DFT results

Cd₆InSb₄I₃ [#225]
functional: r²SCAN+rVV10
formation energy: -0.1 eV/atom

TiSn3O8 [Pmm2], no spin
functional: r²SCAN
formation energy: -2.2 eV/atom

HfAlB₄ [#191]
functional: r²SCAN
formation energy: -0.5 eV/atom

Bi2In2Se5 [P-3m1]
functional: r²SCAN+rVV10
formation energy: -0.5 eV/atom

SrMn4Be10As10 [C2/m]
functional: r²SCAN
formation energy: -0.3 eV/atom

rhombohedral cesium lead fluoride
functional: r²SCAN+rVV10
formation energy: -2.7 eV/atom

Na₂CoF₄ [#55]
functional: r²SCAN
formation energy: -2.7 eV/atom

CsZnInTe₃ [#15]
functional: r²SCAN
formation energy: -0.8 eV/atom

Sc₂MoC₂Se [#164]
functional: r²SCAN
formation energy: -0.9 eV/atom

Mn₇FeO₁₆(NO₂) [#1]
functional: r²SCAN+U
formation energy: -1.6 eV/atom

Sr2Rh3Al10Si4 [I4/mmm]
functional: r²SCAN
formation energy: -0.6 eV/atom

Li2Te [P63/mmc]
functional: r²SCAN+rVV10
formation energy: -1.1 eV/atom
experiment: Li2Te (Fm-3m): formation enthalpy -355.64 kJ/mol (298.15 K)